A Ga atom (in C4H10Ga; bonded to 2 C, and to 2 Cl of the surface) of reacted GaEt3 (split into C4H10ClGa (with Cl from the slab, on Cl) and C2H5 (on Ge)) on Cl:Si$_{0.5}$Ge$_{0.5}$(100)-(2×1) with both atoms of every dimer singly Cl-terminated (areal coverage of 0.82 per square nanometer) was studied in r²SCAN+rVV10 (remark: one random arrangement of the alloy; other products may be lower), where its d(Ga–C) equals 1.96 Å, its distance from Ga to the nearest surface Cl atom equals 2.28 Å, its d$_{max}$(Ga–Cl) to the surface equals 2.53 Å and its height z (z = 0 at the top heavy atom of the adsorbate-free surface) equals 1.3 Å.